MoAu3Ni [C2/c]
functional: r²SCAN
lattice constant a: 4.865 Å
lattice constant b: 13.84 Å
lattice parameter c: 4.862 Å
crystal density: 15.73 g/cc
mean nearest-neighbor separation: 2.650 Å
conventional unit cell angle β: 105.9 °

Cu6MoS8Sn [F-43m], 8 GPa
functional: HSE
lattice constant a: 10.49 Å
crystal density: 4.900 g/cc
mean nearest-neighbor separation: 2.242 Å
shortest S–neighbor distance in the first coordination shell: 2.234 Å
maximum distance from S to its first-shell neighbors: 2.362 Å
relative volume change: -10.23 %
measured: Cu6MoS8Sn (hemusite) at ambient pressure: density = 4.469 g/cm³ (calculated from X-ray cell)

Bi2TeO6 [Cmce], -1% uniaxial strain along [010]
functional: r²SCAN
lattice constant a: 5.390 Å
lattice constant b: 16.48 Å
lattice parameter c: 5.403 Å
crystal density: 8.880 g/cc
mean nearest-neighbor separation: 2.059 Å
shortest Te–neighbor distance in the first coordination shell: 1.866 Å

As2F2O6Zr [P-3m1], uniaxial strain ∥ [0001]: -2.4%
functional: HSE06+D3
lattice constant a: 5.693 Å
lattice parameter c: 5.949 Å
crystal density: 3.729 g/cc
mean nearest-neighbor separation: 1.700 Å
shortest As–neighbor distance in the first coordination shell: 1.653 Å
maximum distance from As to its first-shell neighbors: 1.705 Å